r2SCAN run on AgIn2Na3 (Fd-3m, #227), Zn(Ag) center, on 1 of 4 sublattice sites finished: substitution energy = 0.18 eV
PET-OMAD-S (machine-learned potential) run on GeSc2Sb2Te7 (P3m1), I substituting for Te (site 3 of 7), 1 in 21 (remark: doubtful: it includes the strain energy of another functional's geometry) finished: substitution energy = -0.60 eV
rev-vdW-DF2 run on Mo2S3Te (P3m1), Bi substituting for Te, 1 in 4 (remark: doubtful: it includes the strain energy of another functional's geometry) finished: substitution energy = 1.05 eV
SevenNet-l3i5 (machine-learned potential) run on CaLa2O6Sn (R-3, #148), Sb(Sn) center, on 1 of 4 sublattice sites finished: substitution energy = 1.34 eV
PBE run on Al6Co2IrNi3 (Fmmm, #69), Cu(Ni) center (8-fold site), on 1 of 6 sublattice sites finished: substitution energy = 0.87 eV
PBE+D3(BJ) run on SSe3TaW (P3m1, #156), Nb(Ta) center, on 1 of 4 sublattice sites finished: substitution energy = -0.07 eV
PBE run on defect chalcopyrite Ga2S4Zn, Si(Ga) center (site 1 of 2), on 1 of 10 sublattice sites finished: substitution energy = 2.08 eV
PBEsol run on Ga3AlN4 (P3m1), S substituting for N (site 3 of 4), 1 in 16 (remark: doubtful: it includes the strain energy of another functional's geometry) finished: substitution energy = 2.62 eV
PBE run on NbO8TaY2 (C2, #5), Zr(Y) center (site 2 of 2), on 1 of 4 sublattice sites finished: substitution energy = 2.17 eV
LDA run on ordered Sn0.125Ge0.875 (P3m1, #156), Sb(Sn) center, on 1 of 4 sublattice sites (remark: doubtful: it includes the strain energy of another functional's geometry) finished: substitution energy = 0.43 eV
PBE+D3(BJ) run on GaIn3Se2Te2 (P3m1, #156), Br(Se) center (next to 3 Ga), on 1 of 8 sublattice sites (remark: doubtful) finished: substitution energy = 0.23 eV
r2SCAN+rVV10 run on zinc-blende AlAs, Ge(As) center, on 1 of 27 sublattice sites (remark: doubtful: it includes the strain energy of another functional's geometry) finished: substitution energy = 2.26 eV
PBE run on β-Si3N4 (P63/m), Al substituting for Si, 1 in 12 finished: substitution energy = 1.29 eV
PBE+rVV10L run on As2Te3, S(As) center (6-fold site) in a sheet, on 1 of 12 sublattice sites (remark: doubtful: it includes the strain energy of another functional's geometry) finished: substitution energy = 1.20 eV
PET-MAD-S 1.6 (machine-learned potential) run on MoPtSe3Te (P3m1, #156), As(Te) center, on 1 of 4 sublattice sites (remark: doubtful: it includes the strain energy of another functional's geometry) finished: substitution energy = 0.34 eV
PBEsol run on AgCu2Sn (P-6m2, #187), In(Sn) center, on 1 of 8 sublattice sites finished: substitution energy = 0.14 eV
r2SCAN run on BaMg2Tl (Fm-3m), Hg substituting for Tl, 1 in 8 finished: substitution energy = -0.14 eV
PET-OMat-S (machine-learned potential) run on MgBi (P-6m2), Au substituting for Bi, under +1% of biaxial strain in the (0001) plane, 1 in 18 finished: substitution energy = -0.98 eV
PBEsol run on sylvanite (AgAuTe4), Sb(Ag) center, on 1 of 4 sublattice sites (remark: doubtful) finished: substitution energy = 0.08 eV
SevenNet-l3i5 (machine-learned potential) run on W2Mo2SSe7 (P3m1), Bi substituting for W (site 2 of 2), 1 in 6 (remark: doubtful: it includes the strain energy of another functional's geometry) finished: substitution energy = 3.38 eV
PBEsol run on Si4Ge3Sn (P3m1), P substituting for Ge (site 1 of 3), 1 in 12 finished: substitution energy = 0.34 eV
PET-MAD-S 1.6 (machine-learned potential) run on Hf6NiSb2 (P31m), Cd substituting for Sb, 1 in 6 finished: substitution energy = 2.03 eV
MACE-MPA-0 (machine-learned potential) run on AlGa2P2As (Imm2), O substituting for P (next to 2 Al and 2 Ga), 1 in 10 finished: substitution energy = -1.95 eV
PBE run on C2MoSi (P63mc, #186), Al(Si) center, on 1 of 8 sublattice sites finished: substitution energy = 0.23 eV